Simulation summary

According to the Boltzmann equation for a metal (on r2SCAN's electron-phonon coupling, with PBEsol's spin-orbit correction), V2Ta Laves phase [Fd-3m, No. 227] has an electron λ_mfp (300 K, r2SCAN, any SOC correction applied) of 1.6 nm, a ρph(300 K) from r2SCAN with any SOC correction of 98.39 micro-ohm cm, a ρ(300 K) for 8 nm × 8 nm wire (r2SCAN, SOC-corrected where applicable) of 114.2 micro-ohm cm, a Drude relaxation time at 300 K (r2SCAN, with any spin-orbit correction) of 5.6 fs, a resistivity along the most resistive direction divided by that along the least resistive (r²SCAN, any spin-orbit correction included) of 1.00 and a ρph(300 K) along the best-conducting direction (r2SCAN, SOC-corrected where applicable) of 98.39 micro-ohm cm. At the the Boltzmann equation for a metal (on r2SCAN's electron-phonon coupling, with PBEsol's spin-orbit correction) level, Hf2O [Pnnm] shows an electron λ_mfp (300 K, r2SCAN, any SOC correction applied) of 10.2 nm, a phonon contribution to the electrical resistivity at 300 K of 29.05 micro-ohm cm, a ρ(300 K) for 8 nm × 8 nm wire (r2SCAN, SOC-corrected where applicable) of 43.9 micro-ohm cm, a Drude relaxation time at 300 K (r2SCAN, with any spin-orbit correction) of 19.1 fs, a resistivity along the most resistive direction divided by that along the least resistive (r²SCAN, any spin-orbit correction included) of 1.94 and a ρph(300 K) along the best-conducting direction (r2SCAN, SOC-corrected where applicable) of 23.53 micro-ohm cm. At the the Boltzmann equation for a metal (on r2SCAN's electron-phonon coupling, with PBEsol's spin-orbit correction) level, Ta2BC [Cmcm, No. 63] shows an electron λ_mfp (300 K, r2SCAN, any SOC correction applied) of 4.6 nm, a ρph(300 K) from r2SCAN with any SOC correction of 35.44 micro-ohm cm, a ρ(300 K) for 8 nm × 8 nm wire (r2SCAN, SOC-corrected where applicable) of 41.4 micro-ohm cm, a Drude relaxation time at 300 K (r2SCAN, with any spin-orbit correction) of 5.8 fs, a ρ_max/ρ_min over crystal directions of 1.40 and a minimum eigenvalue of the electron-phonon resistivity tensor ρe-ph at 300 K of 30.24 micro-ohm cm. According to the Boltzmann equation for a metal (on r2SCAN's electron-phonon coupling, with PBEsol's spin-orbit correction), Bi2Pd2Ac [P2_1/m, No. 11] has an electron λ_mfp (300 K, r2SCAN, any SOC correction applied) of 4.0 nm, a phonon contribution to the electrical resistivity at 300 K of 75.41 micro-ohm cm, a ρ(300 K) for 8 nm × 8 nm wire (r2SCAN, SOC-corrected where applicable) of 79.7 micro-ohm cm, a Drude relaxation time at 300 K (r2SCAN, with any spin-orbit correction) of 7.5 fs, a resistivity along the most resistive direction divided by that along the least resistive (r²SCAN, any spin-orbit correction included) of 2.34 and a ρph(300 K) along the best-conducting direction (r2SCAN, SOC-corrected where applicable) of 56.59 micro-ohm cm.